Computed values

[TASK] MoBa3S6 (No. 12): calculated band gap = 0.41 eV
[hybrid DFT (HSE06)] BaOsSbO6 (P312): largest atomic spin magnetic moment = 2.208 μB
[DFT-PBEsol] MgAg2SiOSe3 (Cm): mean atomic volume = 21.0 Å³ per atom
[hybrid DFT (HSE06)] SnAg2P2 (No. 164) (remark: doubtful: it includes the strain energy of another functional's geometry): formation energy per atom = 0.17 eV/atom
[DFT-PBEsol] SnCo3Mn2 (No. 65): net spin moment = 1.50 Bohr magnetons per atom
[rev-vdW-DF2] TiBr2Cl (No. 38), +0.5% biaxial strain in the (100) plane: strain energy = 0.030 meV atom⁻¹, mean biaxial stress (tension positive) = 0.130 GPa
[N12] SnNa2BrI3 (No. 107), at 3 GPa: mean atomic volume = 36.4 Å³ per atom
[HSE06+D3] Ga8Te5Se3 (No. 6), Pm order with 19% unlike pairs: mean atomic volume = 28.6 Å³ per atom
[MACE-MPA-0 (machine-learned potential)] VPt2TeSe5 (No. 8) (remark: without LO-TO splitting): ω_max(Γ) = 194 cm⁻¹
[DFT (r2SCAN)] AlInPSb (No. 11): D(E) averaged from about 0.2 eV below to about 0.2 eV above EF = 0.280 states/eV per atom
[DFT (LDA)] La2Se2HF (No. 187): formation energy per atom = -2.39 eV/atom
[PET-MAD-S 1.6 (machine-learned potential)] Sn6SiC (No. 156): formation energy per atom = 0.49 eV/atom
[hybrid DFT (HSE06)] In2PSb (No. 115), at 1.5 GPa: calculated band gap = 0.00 eV
[G0W0+BSE] AlLaP2O6 (No. 166), at 5 GPa (remark: doubtful): exciton binding energy (lowest direct state) = 1.250 eV, lowest bright exciton energy = 4.612 eV, refractive index at 589 nm including excitonic effects = 2.071
[GFN1-xTB (tight binding)] CdPb3Se4 (No. 166): bulk modulus K = 73 GPa
[HSE06+D3(BJ)] C8H12P4 (No. 2), at 1.5 GPa: calculated band gap = 2.80 eV